Task: estimate the r²SCAN result for a Zn atom (bonded to 4 O; 3.30 Å from the defect) at an O vacancy with one H 3.4 Å away (charge -1; as H on metal; the missing O was bonded to 2 Ga and 2 Zn; the metals nearest to the vacant site are Zn at 1.3 Å, Zn at 1.6 Å, Ga at 2.3 Å, In at 2.8 Å and Ga at 3.2 Å) in amorphous InGaZnO4 (cooled at 3 K/ps) (remark: such values missed their lab check; a learned potential made the glass; it may ionize in a larger cell; metals trap two of the electrons, and in HSE06 such forms are almost never as stable as charge +1).
Answer: electric quadrupole interaction constant C_Q(⁶⁷Zn) -14.3 MHz and EFG asymmetry parameter η 0.68

Task: estimate the BEEF-vdW on rev-vdW-DF2 geometries result for an ordered monolayer of C6H6O (R-OH → RO* + H*, R = phenyl, H* on a surface anion) on clean (10-10) facet of AlN (4.32 molecules/nm², 2 per cell) (remark: not checked against measurements).
Answer: SAM formation energy per molecule vs the unfunctionalized surface and gas-phase precursor (negative if exothermic) -3.14 eV

Q: What does HSE give for B on Si's site next to Ti on Hf's site in HfSiO4 (I41/amd) (in its lowest form at each charge) (remark: not checked against measurements)?
A: The change in charged-state formation energy at EF = VBM, q = -1, hydrostatic ΔV/V = -1.5% is -261 meV, the change in charged-state formation energy at EF = VBM, q = -1, hydrostatic ΔV/V = +1.5% is 229 meV, the ΔE_form (-2% biaxial strain, (001) plane, q = -1, EF at VBM) is -555 meV, the ΔE_form (+2% biaxial strain, (001) plane, q = -1, EF at VBM) is 346 meV, the strain-induced shift in formation energy for the lowest-energy defect orientation, uniaxial stress along [100], -1% strain, q = -1, EF = E_VBM is -124 meV and the strain-induced shift in formation energy for the lowest-energy defect orientation, uniaxial stress along [100], +1% strain, q = -1, EF = E_VBM is 97 meV.

Q: What does HSE06 ΔSCF on r2SCAN geometries give for the S_C-C_Si complex in 4H-SiC (P63mc) (4H polytype, charge 0, on the C site with 4 Si at 1.88 to 1.90 Å and the Si site with 4 C at 1.88 to 1.89 Å, atom: S with 3 Si at 2.13 to 2.14 Å and 1 C at 2.65 Å, part of the defect) (remark: such values missed their lab check, which had only other elements)?
A: The S 2p BE shift referenced to the sulfur-on-carbon defect with charge +2 is -1.82 eV.

Task: estimate the rev-vdW-DF2 result for the reaction Ir(CH2CHCHCH2)(Cp)* → Ir(cyclo[CCHCHCHCH])(CH2CHCHCH2)* + H* on Ir(111) precovered with 5.6 CO per nm² (1.61 nm² cell) (remark: this method missed its lab check on clean surfaces' barriers; the barrier may be too low, as DFT didn't follow the whole path; any barrier to entering the layer is left out).
Answer: energy of the activated complex relative to the reactant in the gas phase -0.73 eV

Q: What does harmonic transition-state theory on optB88-vdW//rev-vdW-DF2 give for the H-transfer step NH3(ad) + hfac(ad) → NH2(ad) + hfacH(ad) on the (100) facet of Rh (Hhfac: hexafluoroacetylacetone (enol), hfac: hexafluoroacetylacetonate) (remark: the same calculation in rev-vdW-DF2 missed its lab check on barriers; a lower minimum lies just before the saddle)?
A: The 200 °C forward rate constant per site at unit coverages, log10(k/s⁻¹) is 4.3, the 300 °C forward rate constant per site at unit coverages, log10(k/s⁻¹) is 5.4 and the 400 °C forward rate constant per site at unit coverages, log10(k/s⁻¹) is 6.3.

Task: estimate the r2SCAN+rVV10 result for the band of the symmetric Si-C stretch of CH3 bonded to Si (mixed with the bend of NH bonded to two Si; one mode per cell) at the reacting site after the step N-H* + SiMe3(NMe2) → N-SiMe3* + HNMe2 on SiO2(101) (α-cristobalite, 4.9 NH2/nm²) (cell area 1.6 nm²) (remark: one of several forms of this termination; the product may have lower forms; less sure, as it couples to atoms that were held).
Answer: relative contribution of the named vibration to the band 65 %

Q: What does rev-vdW-DF2 give for the dissociation of adsorbed N2H4 into 2 adsorbed NH2 on Mo(110) with 2.9 preadsorbed (CH3)3CN per nm² (surface cell area 1.75 nm²) (remark: this method missed its lab check on clean surfaces' barriers)?
A: The activation barrier relative to the adsorbed reactant is 0.33 eV and the reverse activation energy relative to the separately adsorbed products is 3.19 eV.

Q: What does HSE06 on r2SCAN geometries give for an O atom (neighbours Ga at 1.83 Å (which has 4 O), Zn at 1.85 Å (3 O), Zn at 2.01 Å (4 O); 2.59 Å from the defect) at an O vacancy (charge 0; the missing O was bonded to 2 Ga and 1 Zn; nearest metals Ga at 1.5 Å, Ga at 1.6 Å, Zn at 2.4 Å, Ga at 3.3 Å and Zn at 3.5 Å) in In-Ga-Zn oxide (amorphous, 1:3:6 metal atomic ratio) (remark: such values missed their lab check; a learned potential made the glass)?
A: The C_Q (e²qQ/h) of ¹⁷O is 4.70 MHz and the EFG asymmetry parameter η is 0.50.

Task: estimate the PBE0-D3(BJ)//ωB97X-D3(BJ) result for the gas-phase dissociative electron attachment e⁻ + LaCl2(NEt2) → LaCl(NEt2) + Cl⁻ (remark: not checked against measurements).
Answer: thermochemical threshold Eth(0 K) 1.76 eV

Q: What does DD-RSH-CAM give for the Be_Ga defect in corundum-type Ga2O3 (remark: a charge may not be stable; this method missed its lab check on levels)?
A: The zero-phonon line for electron capture in charge state 0 is 3.72 eV, the lattice reorganization energy λ (e⁻ capture, initial q = 0) is 1.45 eV, the mean phonon energy ħω for electron capture at q = 0 is 54 meV, the HR factor S, lower limit (e⁻ capture, charge state 0) is 26.7, the classical CC-diagram barrier to nonradiative electron trapping by a defect of charge 0 is 0.88 eV and the luminescence peak if a centre of charge 0 captures an electron radiatively is 2.26 eV.

Task: estimate the r²SCAN result for an O atom (neighbours In at 2.01 Å (which has 4 O), In at 2.14 Å (5 O), In at 2.24 Å (6 O); 2.52 Å from the defect) at an O vacancy (charge 0; the missing O was bonded to 2 In and 1 Ga; nearest metals In at 1.6 Å, Ga at 1.7 Å, In at 2.2 Å, In at 3.1 Å and Zn at 3.5 Å) in In-Ga-Zn oxide (amorphous, 3:1:1 metal atomic ratio) (remark: such values missed their lab check; a learned potential made the glass; the sign means little, as η is near 1).
Answer: C_Q (e²qQ/h) of ¹⁷O -2.97 MHz and EFG asymmetry parameter η 0.99